Simulation summary

MACE-MPA-0 (machine-learned potential) run on BaZrIrAl (space group F4̄3m) finished: mean atomic volume = 20.9 Å^3/atom